Calculated properties

compound, case, theory, remark, quadrupole coupling C_Q of ¹⁷O [MHz]
low-density a-InGaZnO4 (ρ = 5.24 g/cm³), "O atom (bonded to 1 In and 2 Ga at 1.84 to 2.14 Å), defect-free, quenched sample 7", HSE06 on r2SCAN geometries, such values missed their lab check; a learned potential made the glass, 5.40